Simulation summary

compound & symmetry & theory & result \\
\hline
Ca2CdSnBr8 & #10 & r2SCAN+rVV10 & first-neighbor distance r(Cd–Br) 2.76 Å; first-neighbor distance r(Ca–Br) 2.88 Å; first-neighbor distance r(Sn–Br) 2.95 Å \\
Sc5Se4 & #87 & r2SCAN & first-neighbor distance r(Sc–Se) 2.67 Å \\
Co13Ir2 & #2 & r2SCAN & first-neighbor distance r(Co–Co) 2.45 Å; first-neighbor distance r(Co–Ir) 2.52 Å \\
Co2PdPt3 & #164 & r2SCAN & first-neighbor distance r(Co–Pt) 2.60 Å; first-neighbor distance r(Co–Pd) 2.64 Å \\
YNi2In4 & #62 & r2SCAN & first-neighbor distance r(Ni–In) 2.60 Å; first-neighbor distance r(Y–In) 3.12 Å \\
Na2PmHoS4 & #10 & r2SCAN & first-neighbor distance r(Ho–S) 2.74 Å; first-neighbor distance r(Pm–S) 2.81 Å; first-neighbor distance r(Na–S) 2.90 Å \\
La2MnGa6 & #225 & r2SCAN & first-neighbor distance r(Mn–Ga) 2.60 Å; first-neighbor distance r(La–Ga) 3.21 Å \\
Cs2Pb2Br5F & #38 & r2SCAN+rVV10 & first-neighbor distance r(Pb–F) 2.34 Å; first-neighbor distance r(Pb–Br) 2.91 Å; first-neighbor distance r(Cs–F) 3.59 Å; first-neighbor distance r(Cs–Br) 3.69 Å \\